Computed values

Task: estimate the r2SCAN on r2SCAN+rVV10 geometries result for an S atom (in COS; bonded to C, and to Hf of the surface) of reacted COS (turned into CHO2S (with OH from the slab, on Hf)) on hydroxylated monoclinic HfO2 (-111) facet with 2.3 terminal OH and 2.3 μ-OH groups per nm² (adsorbate coverage of 0.76 per nm²) (remark: other products may be lower).
Answer: Q_Bader of S (ground state) -0.20 e, Bader charge of S with the core hole (hole charge included) -0.09 e and screening electrons gained by the adsorbate with the core hole (Bader count, which overstates charge transfer) 0.34

Q: What does r²SCAN give for Ti on Mo's site next to a vacancy of S in 2H-MoS2 in P63/mmc (2H polytype, at the measured lattice, charge -2) (remark: the vacancy's electrons may be shared out unevenly)?
A: The average partial charge from Bader analysis of 3 sulfur atoms 2.5 Å away from the defect center is -0.77 e, the average partial charge from Bader analysis of 2 molybdenum atoms 2.5 Å away from the defect center is 1.00 e, the average partial charge from Bader analysis of 2 sulfur atoms 3.3 Å away from the defect center is -0.68 e, the average partial charge from Bader analysis of 2 sulfur atoms 3.4 Å away from the defect center is -0.73 e, the average partial charge from Bader analysis of 2 molybdenum atoms 3.4 Å away from the defect center is 1.21 e and the average partial charge from Bader analysis of 2 sulfur atoms 4.0 Å away from the defect center is -0.67 e.